Formula  Space group  System  Functional  Remark  Surface energy [J/m2]  experimental value
Li5YS4  P2/m  (11-1) surface  DFT (r2SCAN)  -  0.44  -
(001) SmSbS surface  P4/nmm  -  DFT (r2SCAN)  -  0.60  -
(001) LaNaSe4 surface  P4/nbm  -  r²SCAN+rVV10  may be polar  0.81  -
(0001) NiBa3O4 surface  R-3c  -  DFT (r2SCAN)  -  0.56  -
(201) MgCa3Te4 surface  Cmmm  -  DFT (r2SCAN)  -  0.32  -
Cu2BeGeSe4  I-4  (213) surface  DFT (r2SCAN)  may be polar  0.53  -
bct Sn  I4/mmm  (101) surface  DFT (r2SCAN)  -  0.33  Sn (I41/amd): mean surface energy 0.673 J/m² (at melting point, in vacuum, zero creep)
LiSmMo2O8  P2/c  (010) surface  DFT (r2SCAN)  -  0.34  -
(110) MnZrSi2 surface  Immm  -  DFT-PBEsol  -  2.31  -
(210) AlPO4 surface  I-4  -  DFT (r2SCAN)  -  1.30  -
Ca2Pt8Si  Amm2  (010) surface  DFT (r2SCAN)  -  1.64  -
(001) AlCoFe4 surface  P4/mmm  -  DFT (r2SCAN)  -  2.04  -
(11-21) Ga2CuSc3 surface  P-3m1  -  DFT (r2SCAN)  -  1.46  -
(101) Ni2Co2MgY surface  Imm2  -  DFT (r2SCAN)  -  1.78  -
Y4Mg3Zn  P4/mmm  (100) surface  DFT (r2SCAN)  -  1.11  -
(112) ordered W0.5Mo0.5 surface  Cmmm  -  DFT (r2SCAN)  -  3.50  -
(102) GaZn2NaTe4 surface  I-42m  -  DFT (r2SCAN)  -  0.25  -
(110) Sn5AuAs4 surface  I4/mmm  -  DFT (r2SCAN)  -  0.39  -
NbW3  Fm-3m  (211) surface  r²SCAN+rVV10  -  3.90  -
(101) LaSbTe surface  Pnma  -  r²SCAN+rVV10  -  0.81  -
(111) Ga3PtSc4 surface  Im-3m  -  DFT (r2SCAN)  -  1.29  -
(120) ZnCu2SiS4 surface  Pmn21  -  DFT (r2SCAN)  -  0.33  -
(310) ordered In0.25Al0.75As surface  P-43m  -  DFT (r2SCAN)  -  0.98  -
CaRh2Si  Pnma  (011) surface  DFT (r2SCAN)  -  1.27  -